Calculated properties

Co3 Pt2 Si10 (I4/mmm) / PBEsol / ΔEf -0.57 eV per atom
Sn4S5Se3 (Cm), Cm order with 54% unlike pairs / PBE+D3(BJ) / energy difference ΔE with respect to the Cm arrangement having 33% dissimilar-atom pairs -3.872 meV atom⁻¹
S2 W1 (P63/mmc), (0001) plane strained biaxially by +1.2% / optB88-vdW / min. optical phonon freq. at Γ (imag. as negative) 26.35 cm⁻¹
Al1 Ga1 N5 Sc3 (I4mm), (001) plane strained biaxially by -0.75% / PBEsol / V/N 10.3 Å³ per atom